Calculated properties

At the r2SCAN level, a Ni_Ge center in α-quartz GeO2 (remark: this charge state isn't settled) shows a minimum Ni–O interatomic distance in charge state -1 of 1.82 Å, a Ni off-site displacement, q = -1 of 0.03 Å, a minimum Ni–O interatomic distance in charge state -2 of 1.88 Å and a Ni off-site displacement, q = -2 of 0.22 Å.
According to HSE06, nickel at the dysprosium position in dysprosia in Ia-3 (substitutional site 8a, coordination number 6 with O ligands, mean bond length at the site 2.28 Å) has a minimum Ni–O interatomic distance in charge state -2 of 1.99 Å and a Ni off-site displacement, q = -2 of 0.98 Å.